First-principles data

crystal  space group  theory  total magnetic moment per atom [μB per atom]
rhombohedral GdIr₃  R3̄m, #166  r2SCAN  1.73
triclinic (H₃O)Br·H₂O  P1, #1  optB86b-vdW  0.00
trigonal VReBr₆  P3̄1m, #162  r2SCAN+U  0.00
tetragonal TiNbCu  P4/nmm, #129  r2SCAN  0.00